Compound & Functional & Remark & Thermochemical threshold energy at 0 K [eV] \\
\hline
gas-phase negative-ion formation process VCl + e⁻ → Cl⁻ + V & ωB97M-V//ωB97X-D3(BJ) & not checked against measurements; a ground state's spin is unsure & 0.69 \\
gas-phase dissociative ionization e⁻ + Si(SiMe3)Cl2 → SiCl2 + SiMe3⁺ + 2 e⁻ & ωB97M-V//ωB97X-D3(BJ) & not checked against measurements & 7.74 \\